* Mg2SiGeO6 (space group R3): PET-OMAD-S (machine-learned potential) volume 9.3 Å³/atom
* Sc4Se5S (space group Pm): r2SCAN meta-GGA volume 24.3 Å³/atom
* Lu2AlGaN4 (space group C2/m), at the lattice parameters of Sc2AlGaN4: GGA-PBEsol lowest optical phonon at the zone centre (negative if imaginary) 123.5 cm⁻¹
* Mg3Cd5S8 (space group R3m): GGA-PBEsol (remark: doubtful) lattice thermal conductivity along the c axis at 300 K 6.113 W/(m K)